Crystal; Symmetry; Method; Formation energy from the elements [eV per atom]
tetragonal ZrCu2Rb2S4; P42/mcm; r2SCAN+rVV10; -1.2
orthorhombic LaGeBi; Cmcm; r2SCAN; -0.8
orthorhombic BaNb2O6 (barium metaniobate); Pmc21; r2SCANh; -3.1
trigonal CrIn2Te4; P-3m1; optB86b-vdW; -0.2